Computed values

1. O vacancy whose neighbors include 2 N in place of 2 O, near the interface of a-HfO2 on a-In2O3, distance from interface 1 into the amorphous In2O3: 1.3 Å: DFT (r2SCAN) (remark: one site in one model; one charge is only metastable; the glass itself may hold the carrier; the same calculation in HSE06 missed its lab check) (+2/+1) charge transition level above the VBM of amorphous In2O3 1.97 eV, (+2/0) charge transition level above the VBM of amorphous In2O3 1.48 eV